Calculated properties

1. CrFeO3 (R-3), neutral Fe-on-Cr antisite, 40-atom cell: r²SCAN+rVV10 net spin moment of the cell 14 μB, largest spin moment on one atom 3.773 μB
2. Hf2ZrSe6 (C2/m), ultrathin sheet, 1 layer thick: vdW-DF-cx electron affinity 5.15 eV
3. black As, neutral As_i, 24-atom cell, chemical potentials of the pure elements: DFT (LDA) (remark: doubtful: it includes the strain energy of another functional's geometry) formation energy 1.93 eV
4. AuCuSnBi (P3m1): PET-OMAD-S (machine-learned potential) lowest optical phonon at the zone centre (negative if imaginary) 75.26 cm⁻¹